1. rhombohedral CaZrPI (R3m, no. 160), in the SrZrPI lattice: r2SCAN meta-GGA (remark: doubtful: the average over energy may be far from the value at the Fermi level itself, and can even change the other way) density of states within about 0.2 eV of the Fermi energy 0.454 states/eV per atom
2. rhombohedral Ir₃Zn₄ (R-3m, no. 166): DFT (PBEsol) density of states within about 0.2 eV of the Fermi energy 0.678 states/eV per atom, modulus of rigidity (Hill average) 47.66 GPa, polycrystalline Young's modulus (Hill) 131.6 GPa, c11 281.3 GPa, c12 163.9 GPa, c13 126.6 GPa